formula & space group & case & functional & remark & result \\
\hline
monoclinic CuP$_{2}$SbSe$_{6}$ & No. 5 & - & r2SCAN+D3(BJ) & - & electron band mass 0.62 m₀ \\
AlTi2VO8 & I-4 & - & PET-MAD-S 1.6 (machine-learned potential) & - & wavenumber of the lowest-lying optical phonon at the Brillouin zone centre (negative if imaginary) 101.9 cm-1 \\
Sc3InN4 & R-3m & +3.6% uniaxial strain along [1-100] & DFT (PBE) & - & mean strain normal to the load axis -0.682 % \\
demicheleite-(Br) (BiSBr) & - & uniaxially strained by +3.6% along [010] & PET-OMat-S+D3(BJ) (machine-learned potential) & - & strain energy 4.650 meV per atom; longitudinal stress in uniaxial tension (+) or compression (−) 1.504 GPa \\
tetragonal Pb$_{2}$TiSnO$_{6}$ & No. 123 & - & DFT-LDA & - & harmonic mean of the directional hole effective masses 0.459 m₀ \\
monoclinic Ga$_{3}$AlAs$_{4}$ & No. 8 & under biaxial strain of -4.5% in the (010) plane, other dimensions fixed & DFT-LDA & doubtful & strain energy 57.58 meV per atom \\
rhombohedral TiWVC$_{2}$ & No. 160 & - & PET-OMat-S (machine-learned potential) & - & elastic stiffness constant C$_{44}$ 116.2 GPa; Poisson's ratio (Voigt–Reuss–Hill average) 0.269; longitudinal sound speed in the polycrystalline material 6.747 km s⁻¹; aggregate shear-wave velocity V$_{S}$ 3.793 km s⁻¹; Θ$_{D}$ (elastic) 561.2 K \\
HfZrSe2Te2 & P2/m & -2.4% uniaxial strain along [001] & r2SCAN+D3(BJ) & - & cell parameter a 6.608 angstrom; lattice parameter b 3.894 angstrom; c-axis lattice parameter 6.531 angstrom; D$_{calc}$ 6.761 g/cc; average nearest-neighbor distance 2.734 angstrom; shortest Te–neighbor distance in the first coordination shell 2.875 angstrom \\